δ-AuSn [P63/mmc], Pb substituting for Au, 1 in 16; r²SCAN; substitution energy 1.33 eV